Task: estimate the PBEsol + Landauer transport result for S at the Σ9 (114)[1-10] symmetric tilt grain boundary in fcc Rh (substituting for Rh, 3.26 solute atoms per nm²) (remark: the same calculation in r2SCAN missed its lab check on pure metals' clean boundaries; the solute changed the boundary's structure; may not be converged).
Answer: specific resistance added to the clean boundary's 0.126 fΩ m², specific resistance 0.545 fΩ m², mean electron reflection probability 56.2 % and Landauer conductance per area 1.031 ×10¹⁵ S/m²

Q: What does r²SCAN + Landauer transport give for Mg at the Σ7 (321)[-111] symmetric tilt grain boundary in fcc Cu (substituting for Cu, 1.05 solute atoms per nm²) (remark: this method missed its lab check on pure metals' clean boundaries; may not be converged)?
A: The specific resistance added to the clean boundary's is -0.016 fΩ m², the specific resistance is 0.141 fΩ m², the mean electron reflection probability is 13.9 % and the Landauer conductance per area is 0.9854 ×10¹⁵ S/m².

Task: estimate the PBEsol + Landauer transport result for Mo substituting for Si at the (101) twin boundary in MnP-type NiSi (0.99 solute atoms per nm²) (remark: the same calculation in r2SCAN missed its lab check on pure metals' clean boundaries; a lower structure may exist; may not be converged).
Answer: specific resistance added to the clean boundary's 0.25 fΩ m², specific resistance 1.85 fΩ m², mean electron reflection probability 53.9 % and Landauer conductance per area 0.2910 ×10¹⁵ S/m²

Task: estimate the LAK + Landauer transport result for Ta at the Σ3 (112)[1-10] symmetric tilt grain boundary in fcc Ir (substituting for Ir, 2.76 solute atoms per nm²) (remark: the same calculation in r2SCAN missed its lab check on pure metals' clean boundaries; the solute hardly binds there; the solute's site lies off the boundary plane; may not be converged).
Answer: specific resistance added to the clean boundary's 0.133 fΩ m², specific resistance 0.737 fΩ m², mean electron reflection probability 59.2 % and Landauer conductance per area 0.8031 ×10¹⁵ S/m²

Task: estimate the LAK + Landauer transport result for RuAl (CsCl structure) Σ3 (111)[1$\bar{1}$0] STGB containing Mg substituted for Al (6.49 solute atoms per nm²) (remark: the same calculation in r2SCAN missed its lab check on pure metals' clean boundaries; may not be converged).
Answer: specific resistance added to the clean boundary's -0.39 fΩ m², specific resistance 1.14 fΩ m², mean electron reflection probability 61.3 % and Landauer conductance per area 0.5362 ×10¹⁵ S/m²

Q: What does LAK + Landauer transport give for Ta substituting for Al at the Σ3 (111)[1-10] symmetric tilt grain boundary in CsCl-type NiAl (7.04 solute atoms per nm²) (remark: the same calculation in r2SCAN missed its lab check on pure metals' clean boundaries; may not be converged)?
A: The specific resistance added to the clean boundary's is 2 fΩ m², the specific resistance is 2.72 fΩ m², the mean electron reflection probability is 74.6 % and the Landauer conductance per area is 0.2741 ×10¹⁵ S/m².

Q: What does PBEsol + Landauer transport give for Ru substituting for Al at the Σ5 (310)[001] symmetric tilt grain boundary in θ-CuAl2 (1.1 solute atoms per nm²) (remark: the same calculation in r2SCAN missed its lab check on pure metals' clean boundaries; may include another fault beside the boundary; may not be converged)?
A: The specific resistance added to the clean boundary's is 0.224 fΩ m², the specific resistance is 0.671 fΩ m², the mean electron reflection probability is 39.1 % and the Landauer conductance per area is 0.5826 ×10¹⁵ S/m².

Task: estimate the LAK + Landauer transport result for Mo substituting for Sc at the Σ5 (310)[001] symmetric tilt grain boundary in L12 Al3Sc (0.95 solute atoms per nm²) (remark: the same calculation in r2SCAN missed its lab check on pure metals' clean boundaries; may not be converged).
Answer: specific resistance added to the clean boundary's 0.13 fΩ m², specific resistance 1.94 fΩ m², mean electron reflection probability 52.8 % and Landauer conductance per area 0.2724 ×10¹⁵ S/m²